First-principles data

Task: estimate the r2SCAN+rVV10 result for a C atom (bonded to 3 H and N; C-N 1.44 Å) of intact adsorbed Al(NMe2)3 on bare (111)-oriented iridium surface (θ = 0.98 nm⁻²).
Answer: d_min(C–H) 1.09 angstrom, d_max(C–H) 1.10 angstrom and z coordinate relative to the highest non-hydrogen atom of the slab without adsorbate 3.7 angstrom

Task: estimate the ωB97M-V/SMD//B3LYP-D4 result for OH⁻-mediated Si–O bond scission in aqueous Si(CH2CH2CF3)(CH3)2-OSiH3 (a molecular model of a silylated oxide or low-dielectric-constant film) (3 additional explicit water molecules, 1 M etchant, associative mechanism) (remark: this method missed its lab check).
Answer: contribution of the gas-phase electronic energy to Δ‡G at T = 25 °C -72.0 kJ mol⁻¹, ΔΔG‡_solv (continuum model, 25 °C) 68.1 kJ mol⁻¹, ΔZPVE term in ΔG‡ (25 °C) 11.9 kJ mol⁻¹, thermal enthalpy correction to ΔG‡ (excluding ZPE) at 25 °C -3.4 kJ mol⁻¹ and entropy term (-TΔS) of the free energy barrier at 25 °C 65.1 kJ mol⁻¹

Task: estimate the rev-vdW-DF2//r2SCAN+rVV10 result for the reaction O-H* + O-Pd(hfac)* → (O)2Pd* + Hhfac (later ligand exchange; following O-H* + Pd(hfac)2 → O-Pd(hfac)* + Hhfac; the grafted Pd is bonded to one O and one OH of the surface) on amorphous SiO2 with a surface OH density of 4.1 nm⁻² (calculated in a cell of 1.45 square nanometers) (remark: not checked against measurements; one patch of a glass that a learned potential made).
Answer: reaction energy to the separated products, at the best site found 2.63 eV

Task: estimate the r2SCAN molecular dynamics result for the recoil ejection of H from the surface of clean Cu(111) surface after addition of 13.7 H/nm² (outermost surface H, 3-fold coordinated to Cu, one run after a 2.76 eV kick straight out along the normal, lateral cell area 0.66 nm², 0 K).
Answer: peak magnitude of the restoring force acting on the H recoil 2.05 eV/Å, H height change z − z0 at the peak restoring force 0.89 angstrom, zenith angle of the direction of travel as the ejected H clears the surface 3 degrees, kinetic energy of H parallel to the surface at the moment of escape 0.00 eV, E_kin of the slab at the instant the ejected H clears the surface 0.01 eV and Δr_max of the slab atoms as the ejected H comes clear 0.03 angstrom

Task: estimate the r2SCAN on r2SCAN+rVV10 geometries result for a Cl atom (bonded to Hf, and to Hf of the surface) of intact adsorbed HfCl4 on (001)-oriented monoclinic HfO2 after surface hydroxylation (7.6 × 10¹⁴ OH/cm² in bridging sites) (θ = 0.95 nm⁻²) (remark: partly dissociated, with a bond stretched by over 18%).
Answer: ground-state Bader charge of Cl -0.68 e, final-state Bader charge of Cl, including the core-hole charge 0.03 e and adsorbate's uptake of Bader electrons in response to core ionisation (overstates the charge transfer) 0.19

Q: What does PBEsol on r2SCAN geometries give for B on W's site in amorphous Ru46W28N26 (mean over sites) (remark: not checked against measurements; a learned potential made the glass; only 2 sites gave a value)?
A: The formation energy of the substitutional atom, bulk B and W references is 1.46 eV.

Q: What does hybrid DFT (HSE06) give for the lithium-zinc pair (Li_i–Zn_Ga) in β-Ga2O3 (space group C2/m, monoclinic) (charge +2, spin 1, on the Ga site with 4 O at a mean 1.84 Å, about Cs symmetry, nucleus: Ga with 4 O at 1.83 to 1.86 Å, 3.25 Å from the atom with the most spin)?
A: The e²qQ/h for ⁶⁹Ga is -18.5 MHz, the η is 0.59, the spin-up minus spin-down electron count in the atom's Voronoi cell is -0.004 electrons, the s-projected spin magnetization within the atom's PAW sphere is -0.003 electrons, the atomic p spin population ρp (PAW sphere) is -0.004 electrons and the d-projected spin magnetization within the atom's PAW sphere is 0.002 electrons.

Q: What does optB88-vdW on rev-vdW-DF2 geometries give for an ordered monolayer of the sulfonic acid C4H10O3S (R-SO3H → RSO3* + H*, R = butyl, H* on a surface anion) on clean AlN(10-10) surface (Γ = 3.24 molecules nm⁻², 1/cell) (remark: not checked against measurements)?
A: The SAM formation energy per molecule vs the unfunctionalized surface and gas-phase precursor (negative if exothermic) is -5.53 eV.

Q: What does RPBE//rev-vdW-DF2 give for the reaction SiHCl3* → SiHCl2* + Cl* on Si-terminated PtSi(011) (axes b < a < c) precovered with 3.8 CH2CHCH2 per nm² (1.58 nm² of surface per periodic cell) (remark: not checked against measurements)?
A: The reaction energy E_rxn, non-interacting separate adsorbates is -0.55 eV.

Q: What does DFT (r2SCAN) give for a NH-decorated O vacancy near the interface of orthorhombic Hf0.5Zr0.5O2(100) on an amorphous SiO2 layer (0.3 Å from interface 1, on the orthorhombic Hf0.5Zr0.5O2 side) (remark: one site in one model; not checked against measurements)?
A: The Eb (positive if bound) relative to an isolated NH radical at fixed charge +1 is 4.51 eV, the Eb (positive if bound) relative to an isolated NH radical at fixed charge 0 is 6.36 eV, the Eb (positive if bound) relative to an isolated NH radical at fixed charge -1 is 5.94 eV, the binding energy (positive if bound) relative to a free NH radical (Fermi level at mid-gap of orthorhombic Hf0.5Zr0.5O2) is 4.73 eV and the binding energy (positive if bound) relative to a free NH radical (Fermi level at the CBM of orthorhombic Hf0.5Zr0.5O2) is 5.90 eV.

Task: estimate the r2SCAN+rVV10 result for the reaction Si-O + HCl → Si-Cl + H-O of one molecule with one Si-O bond in Si30B8O72 model of borosilicate glass with four B for every 15 Si (site selected as typical, Si–O distance 1.61 Å, first shell of 4 O for the attacked Si and 2 Si for the leaving O, Si–O–Si = 144°) (remark: the glass is a bond-switching model; rough, as the saddle's unstable mode wasn't resolved).
Answer: zero-point correction to ETS, with the free gas and the empty glass as reference 0.12 eV

Task: estimate the LAK on r2SCAN geometries result for a Ga atom (bonded to 5 O; to 4 O without the defect; 2.40 Å from the defect) at interstitial H (charge +1; as a hydroxyl; nearest metals Ga at 2.3 Å, Ga at 2.4 Å, Ga at 2.6 Å, Ga at 3.3 Å and Ga at 3.3 Å) in amorphous gallium-zinc oxide (2:1 Ga:Zn) (remark: such values missed their lab check; a learned potential made the glass).
Answer: quadrupole interaction constant C_Q of the ⁷¹Ga nucleus -10.9 MHz

Q: What does DFT-LDA give for SnSSe (Se-Sn-S from the top) on ZrS2 in the AbC CbA stacking (site order bottom to top, uppercase = anion, coherently strained layers) (remark: not checked against measurements)?
A: The E − E(AbC AcB) is 71.03 meV per unit cell, the interlayer distance between facing atomic planes is 3.438 angstrom and the potential step (top vacuum minus bottom vacuum) is 419.4 mV.

Q: What does rev-vdW-DF2 give for ferromagnetic Ni(100) with one Ni atom at a depth of 1.7 Å replaced by Ga?
A: The Δz of Ga from the topmost clean-surface atoms (positive outward) is -1.68 angstrom, the shift of Ga from its lattice site is 0.01 angstrom, the r(Ga–nearest Ni) is 2.47 angstrom, the partial charge on Ga from Bader analysis is 0.46 e, the change in the slab's magnetic moment is -2.4 μB and the maximum host-atom displacement is 0.05 angstrom.

Task: estimate the harmonic transition-state theory on rev-vdW-DF2 result for the reaction Sc(Me-amd)Cp2* → Sc(cyclo[CCHCHCHCH])(Me-amd)(Cp)* + H* on Al/Sc-terminated Al3Sc(111) precovered with 2.0 (Cp) per nm² (2.03 nm² cell, Me-amd: N,N'-dimethylacetamidinate) (remark: this method missed its lab check on clean surfaces' barriers; may be too fast, as any rise to the separated fragments isn't counted).
Answer: log₁₀ of the forward rate constant kf (s⁻¹) at 200 °C 0.4, log₁₀ of the forward rate constant kf (s⁻¹) at 300 °C 2.4 and log₁₀ of the forward rate constant kf (s⁻¹) at 400 °C 3.9

Q: What does PBEsol on HSE06 geometries give for N on O's site next to Zn on Al's site in α-Al2O3 (space group R-3c) (charge 0, spin 1, about C1 symmetry, nucleus: N with 3 Al at 1.90 to 2.23 Å and 1 Zn at 2.28 Å, part of the defect and with the most spin)?
A: The isotropic hyperfine parameter A_iso of ¹⁴N is 13.7 MHz, the ¹⁴N dipolar HFCC A_dip (A∥ = A_iso + 2A_dip) is -17.0 MHz, the e²Qq/h (¹⁴N) is -5.30 MHz and the spin-up minus spin-down electron count in the atom's Voronoi cell is 1.361 electrons.

Task: estimate the HISS result for a Si dangling bond (backed by three O) with added SH near the interface of SiO2 on Si(110) (d_int = 4.3 Å (in a-SiO2, from interface #2)) (remark: one site in one model; the site was built around H, so may be tight; a lower structure may be missing; not checked against measurements).
Answer: Eb (positive if bound) relative to an isolated SH radical at fixed charge 0 3.74 eV, energy released on binding a free SH radical, EF at the VBM of Si 2.66 eV, binding energy of SH relative to the free radical (positive = bound), Fermi energy at the Si gap centre 3.36 eV and ΔEb (positive if bound) vs. free •SH, EF = Ec of Si 3.74 eV

Task: estimate the rev-vdW-DF2 result for the reaction CH3CH2OH* → CH3CHOH* + H* on Ru(0001) precovered with 1.3 dmbd per nm² (1.59 nm² cell, dmbd: 2,3-dimethylbutadiene) (remark: not checked against measurements).
Answer: reaction energy E_rxn, non-interacting separate adsorbates -0.15 eV

Q: What does BEEF-vdW on rescaled rev-vdW-DF2 geometries give for Ti(0001) with one top-layer Ti atom replaced by C (structural relaxation displaces carbon from the site) (remark: the same calculation in rev-vdW-DF2 missed its lab check on pure metals; magnetic, but relaxed without spin; reference state: metastable, as a structure with a displaced host atom lies over 1 eV lower)?
A: The E_segr from a like site at 4.5 Å depth to this site (negative if exothermic) is -1.59 eV.

Task: estimate the rev-vdW-DF2 on r2SCAN+rVV10 geometries result for the reaction Si-N + HCl → Si-Cl + H-N of one molecule with one Si-N bond in amorphous Si4O5N2 network (a single 1.73 Å bond taken as typical, Si under attack has 2 Si–O and 2 Si–N bonds, leaving N bridges 3 Si with angles of 123° and 125° to the attacked bond) (remark: the same calculation in r2SCAN+rVV10 missed its lab check on reaction energies; a learned potential made the glass; the attacked bond doesn't fully break).
Answer: reaction energy ΔE referenced to the isolated molecule and the bare glass, negative if favorable 0.33 eV

Task: estimate the hybrid DFT (HSE06) result for the zirconium-hafnium pair (ZrLa–HfLa) in hexagonal La2O3 (space group P-3m1, trigonal) (ground-state configuration in each charge state) (remark: not checked against measurements).
Answer: relaxation volume of the defect with charge 0 -3.8 Å^3, slope of the defect formation energy versus biaxial strain in the (001) plane (tensile positive) for charge state 0 182 meV/%, dE_f/dε for uniaxial stress ∥ [100] (ε > 0 in tension, q = 0, min. over orientations) -53 meV/% and dE_f/dε for uniaxial stress ∥ [100] (ε > 0 in tension, q = 0, max. over orientations) 76 meV/%

Task: estimate the harmonic transition-state theory on r2SCAN+rVV10//rev-vdW-DF2 result for the elementary step Mo(C6H6)(CO)3* → Mo(C6H6)(CO)2* + CO* over Mo(110) in the presence of 9.1 preadsorbed NH species per nm² (1.75 nm² of surface per periodic cell) (remark: the same calculation in rev-vdW-DF2 missed its lab check on clean surfaces' barriers; the barrier may be too high, as the path starts above the reactants' lowest state; counts from the reactant's rearranged layer; the top may be too high, as its layer is in a higher form than the reactant's; may be too fast, as any rise to the separated fragments isn't counted).
Answer: common logarithm of the reaction probability per surface collision from the gas phase at 300 °C, layer blocking not included 0.0

Q: What does LAK on r2SCAN geometries give for AlN:Te (P6_3mc, N_Te = 6.7×10²⁰ cm⁻³, substitutional on 1.39% of the N sublattice) (neutral dopant superlattice, lattice fixed at the undoped r2SCAN value, Cs site, without SOC) (remark: not checked against measurements)?
A: The spin-down (minority) shift on doping of the lowest branch of the split conduction band edge is -0.110 eV, the spectral weight (SW) of the lowest-energy minority-spin level arising from CBM splitting is 79 %, the energy shift on doping of the second-lowest component of the split conduction band minimum in the minority-spin channel is 0.415 eV and the host CBM character of the second-lowest CBM-derived minority-spin level is 12 %.

Task: estimate the DFT (r2SCAN) result for W diffusion along the Cu(111)/β-Si3N4(0001) coincidence interface (9:1 heterointerface supercell, azimuthal angle 0°, misfit strain of -0.3% and -0.3% accommodated in Si3N4) (remark: this method missed its lab check; an idealized interface; may depend on the cell's width).
Answer: Em(W_i) along [-101], interstitial or interstitialcy 1.82 eV and Em(W_i) along [1-21], interstitial or interstitialcy 1.82 eV